Calculated properties

| Compound | System | Theory | Remark | Thermodynamic threshold (T = 0 K) [eV] |
|---|---|---|---|---|
| polar dissociation of an isolated RuCl2(CO)4 molecule to RuCl(CO)4⁺ and Cl⁻ by electron impact | - | PBE0-D3(BJ)//ωB97X-D3(BJ) | not checked against measurements | 7.17 |
| gas-phase ion-pair formation e⁻ + Sn(NHMe)(NEtMe) → Sn(NHMe)⁻ + NEtMe⁺ (rearranged) + e⁻ | - | PBE0-D3(BJ)//ωB97X-D3(BJ) | not checked against measurements | 7.16 |
| EI fragmentation AlCl3(NH3) + e⁻ → [NH3]⁺ + AlCl3 + 2e⁻ (gas phase) | - | ωB97M-V//ωB97X-D3(BJ) | not checked against measurements | 11.68 |
| the gas-phase ion-pair formation e⁻ + Si(OMe)3(OiPr) → Si(OMe)2(OiPr)⁺ + OCH3⁻ + e⁻ | - | r²SCAN-D4//ωB97X-D3(BJ) | not checked against measurements | 9.60 |
| gas-phase dissociative ionization e⁻ + Rh(acac)(C4H6) → Rh(C4H6)⁺ + acac + 2 e⁻ | acac: acetylacetonato, ligand: butadiene | B2GP-PLYP-D3(BJ)//ωB97X-D3(BJ) | not checked against measurements | 10.71 |
| gas-phase dissociative ionization e⁻ + SnH2(NHMe2) → SnH(NHMe2) + H⁺ + 2 e⁻ | - | r²SCAN-D4//ωB97X-D3(BJ) | not checked against measurements | 16.31 |
| gas-phase dissociative ionization e⁻ + BMe(NMe2)2 → B(NMe2)2 + CH3⁺ + 2 e⁻ | - | PBE0-D3(BJ)//ωB97X-D3(BJ) | not checked against measurements | 14.12 |
| gas-phase dissociative ionization e⁻ + MgCpBr → MgBr⁺ + Cp + 2 e⁻ | - | PBE0-D3(BJ)//ωB97X-D3(BJ) | not checked against measurements | 11.17 |
| gas-phase dissociative electron attachment e⁻ + InCl(OEt) → InCl + OEt⁻ | - | B2GP-PLYP-D3(BJ)//ωB97X-D3(BJ) | not checked against measurements | -0.58 |
| electron-induced cleavage of a free MgCl(NCO) molecule into neutral MgCl, the NCO⁺ fragment ion and 2 outgoing electrons | - | ωB97M-V//ωB97X-D3(BJ) | not checked against measurements | 16.42 |
| electron-induced dipolar dissociation of gaseous CH<sub>2</sub>Cl into Cl⁻ and CH<sub>2</sub>⁺ | - | PBE0-D3(BJ)//ωB97X-D3(BJ) | not checked against measurements | 11.08 |
| gas-phase dissociative ionization e⁻ + ZrCl4(py) → ZrCl4 + pyridine⁺ + 2 e⁻ | py: pyridine | B2GP-PLYP-D3(BJ)//ωB97X-D3(BJ) | not checked against measurements | 10.20 |
| dissociative electron ionisation of an isolated MoOCl(OH) molecule into MoO(OH)⁺, atomic chlorine and 2 outgoing electrons | - | r²SCAN-D4//ωB97X-D3(BJ) | not checked against measurements | 12.43 |
| gas-phase dissociative ionization e⁻ + GaMe(O2CH) → Ga(O2CH) + CH3⁺ + 2 e⁻ | - | PBE0-D3(BJ)//ωB97X-D3(BJ) | not checked against measurements | 11.07 |
| the gas-phase ion-pair formation e⁻ + InH2Et → InH2⁻ + C2H5⁺ + e⁻ | - | ωB97M-V//ωB97X-D3(BJ) | not checked against measurements | 9.15 |
| reaction InH<sub>2</sub>(OH)(g) + e⁻ → InH<sub>2</sub>⁺(g) + OH⁻(g) + e⁻ | - | PBE0-D3(BJ)//ωB97X-D3(BJ) | not checked against measurements | 8.91 |
| InBr<sub>2</sub>(CO) + Br⁺ + 2e⁻ channel in the electron ionization of gas-phase InBr<sub>3</sub>(CO) | - | ωB97M-V//ωB97X-D3(BJ) | not checked against measurements | 14.94 |
| electron-induced cleavage of a free AlH(OH) molecule into neutral AlH, the OH⁺ fragment ion and 2 outgoing electrons | - | ωB97M-V//ωB97X-D3(BJ) | not checked against measurements | 16.84 |
| gas-phase dissociative electron attachment e⁻ + IrMeF2 → IrF2⁻ + CH3 | - | B2GP-PLYP-D3(BJ)//ωB97X-D3(BJ) | not checked against measurements | -0.19 |
| gas-phase dissociative ionization e⁻ + AlH(SiMe3) → AlH + SiMe3⁺ + 2 e⁻ | - | B2GP-PLYP-D3(BJ)//ωB97X-D3(BJ) | not checked against measurements | 7.70 |
| reaction Si(CF<sub>3</sub>)(g) + e⁻ → Si(g) + CF<sub>3</sub>⁺(g) + 2e⁻ | - | r²SCAN-D4//ωB97X-D3(BJ) | not checked against measurements | 11.78 |
| the gas-phase ion-pair formation e⁻ + Ti(OMe)2 → Ti(OMe)⁺ + OCH3⁻ + e⁻ | - | B2GP-PLYP-D3(BJ)//ωB97X-D3(BJ) | not checked against measurements | 9.60 |
| the gas-phase dissociative ionization e⁻ + SnH3(CF3) → SnH3 + CF3⁺ + 2 e⁻ | - | CCSD(T)//ωB97X-D3(BJ) | not checked against measurements | 11.92 |
| gas-phase electron-impact dissociative ionization SiCl + e⁻ → Si⁺ + Cl + 2e⁻ | - | ωB97M-V//ωB97X-D3(BJ) | not checked against measurements | 12.36 |